First-principles data

Q: What does GGA-PBEsol give for Pb replacing Co (Pb_Co) in L21 AlCo2Fe (site fraction 1/16)?
A: The density of states within about 0.4 eV of the Fermi level is 0.615 states/eV per atom, the spin polarisation near the Fermi level is -35.20 % and the largest spin moment on one atom is 2.776 μB.

Q: What does r2SCAN+rVV10 give for Pb2Bi2S5 (lead bismuth sulfide) (P-3m1)?
A: The formation energy is -0.58 eV/atom.

Task: estimate the MACE-MPA-0+D3(BJ) (machine-learned potential) result for Fe substituting for Co (site 1 of 8) in NbVCo2Ge2 (Pm) (1 in 16).
Answer: substitution energy 0.15 eV

Task: estimate the MACE-MPA-0 (machine-learned potential) result for Si substituting for Al in Hf3AlN (Cmcm) (1 in 6).
Answer: substitution energy -0.95 eV

Q: What does GGA-PBEsol give for Ge6PbSe6SnTe2 (Pm)?
A: The calculated band gap is 0.17 eV.

Task: estimate the HSEsol+SOC result for the (11-20) surface plane of BaSrRhGe (barium strontium rhodium germanide) (R3m) (4.3 Å thick film).
Answer: calculated band gap 0.00 eV

Task: estimate the GGA-PBEsol result for ZrCuSi2 (zirconium copper silicide) (P4/nmm).
Answer: lattice constant a 3.680 Å, lattice constant c 8.947 Å, density 5.781 g/cm³, mean distance to the nearest neighbour 2.533 Å and shortest distance between two atoms 2.399 Å

Task: estimate the r²SCAN result for the (001) surface plane of CdGa2GeO6 (C2/c) (7.9 Å thick film).
Answer: surface energy 1.30 J/m2

Task: estimate the HSE result for Ta replacing Nb (Ta_Nb) in Nb-Ru compound Nb3Ru (Pm-3n) (site fraction 1/24).
Answer: density of states within about 0.4 eV of the Fermi level 0.530 states/eV per atom

Q: What does GGA-PBEsol give for the (11-20) surface plane of Ga3InP3Sb (P3m1) (10.1 Å thick film)?
A: The ionization energy is 4.88 eV.

Task: estimate the BEEF-vdW result for a neutral vacancy on the Ti sublattice (V_Ti) (site 2 of 2) in ZrTi3N2 (zirconium titanium nitride) (Amm2) (24-atom supercell, referenced to the pure elements) (remark: doubtful: it includes the strain energy of another functional's geometry).
Answer: formation energy 3.78 eV

Q: What does r²SCAN give for the (001) surface plane of CaLaSe2 (calcium lanthanum selenide) (I4_1/amd) (14.8 Å thick film)?
A: The calculated band gap is 0.00 eV.

Task: estimate the MN15 result for a neutral Na interstitial in Na2Te3Mo3O16 (C2) (24-atom cell).
Answer: calculated gap between filled and empty levels 3.530 eV, net spin moment of the cell 1 μB and largest spin moment on one atom 0.733 μB

Q: What does MACE-MPA-0 (machine-learned potential) give for BaPbCu2Te4 (barium lead copper telluride) (Imma)?
A: The volume is 31.1 Å³/atom.

Task: estimate the HSE result for YNpSb2 (yttrium neptunium antimonide) (P4/mmm).
Answer: density of states within about 0.2 eV of the Fermi level 0.119 states/eV per atom, spin polarisation near the Fermi level 27.27 % and largest spin moment on one atom 3.739 μB

Q: What does PET-MAD-S 1.6 (machine-learned potential) give for Sc2CuAuGa2 (Pmc21)?
A: The transverse speed of sound in a polycrystal is 2.477 km/s and the elastic Debye temperature is 317.6 K.

Task: estimate the vdW-DF-C09 result for MoPt3 (P63/mmc).
Answer: volume 15.0 Å³/atom

Q: What does HSE give for a neutral Sn vacancy (5-fold site) in Ba2Ag4InSn3 (P-4m2) (30-atom cell, from the pure elements) (remark: doubtful: it includes the strain energy of another functional's geometry)?
A: The formation energy is 1.42 eV.

Task: estimate the r²SCAN result for YSc2Al3N6 (yttrium scandium aluminum nitride) (P-3m1).
Answer: lattice constant a 3.077 Å and lattice constant c 15.13 Å

Q: What does GGA-PBEsol give for NbTa5W3 (Imm2)?
A: The volume is 16.9 Å³/atom.

Q: What does HSE12s give for vanadium replacing Hf (site 1 of 3) in ScHf5C6 (scandium hafnium carbide) (C2/m) (site fraction 1/20)?
A: The density of states within about 0.4 eV of the Fermi level is 0.172 states/eV per atom.

Task: estimate the HSE result for N replacing S (N_S) (site 3 of 5) in Rb4In2S5 (rubidium indium sulfide) (P-1) (10% N substitution).
Answer: calculated widest gap near the Fermi level 2.268 eV, calculated gap between filled and empty levels 2.268 eV, net spin moment of the cell 1 μB and largest spin moment on one atom 0.782 μB

Task: estimate the GGA-PBEsol result for the (100) surface plane of Rh2CoSe6 (rhodium cobalt selenide) (C2/m) (9.1 Å thick film).
Answer: calculated band gap 0.00 eV

Q: What does HSE12 give for the (010) surface of Cs2In2As2O (C2/m) (10.8 Å film)?
A: The calculated smallest direct gap is 1.782 eV.